Simulation summary

crystal & space group & theory & energy of mixing from LaGaO3 and LaAlO3 in the R-3c structure [meV/atom] \\
\hline
rhombohedral La2AlGaO6 & R-3 & PBE & 4.178 \\